Simulation summary

DFT (PBEsol) predicts that a neutral vacant Si site (VSi) (site 5 of 5) in SiGe (Cm) (calculated in a cell of 30 atoms) has an avg. 1NN radial relaxation around the defect (+ outward, − inward) of -0.471 Å and a largest atomic shift in the host crystal of 1.188 Å.